DFT results

Formula, Space group, Theory, Remark, Mixing energy relative to MgAg2GeSe4 and MgAg2SnSe4 in the I-4 structure [meV/atom]
Ag4 Ge1 Mg2 Se8 Sn1, C2, HSE06, doubtful: it includes the strain energy of another functional's geometry, 2.515